[HSE06+D3(BJ)] V_S near the a-Al2O3/1L-MoS2 interface, 1.5 Å from interface 1 on the monolayer MoS2 side, 3-fold Mo-coordinated site (remark: one site in one model; a broken-symmetry spin state; this method missed its lab check): vertical level above valence band of monolayer MoS2 (charge -1 to -2) = 2.31 eV, relaxation energy after the vertical transition (charge -1 to -2) = 0.26 eV, vertical level above valence band of monolayer MoS2 (charge -2 to -1) = 1.92 eV, relaxation energy after the vertical transition (charge -2 to -1) = 0.13 eV, mass-weighted displacement ΔQ between the charge states (-1/-2) = 1.3 amu^½ Å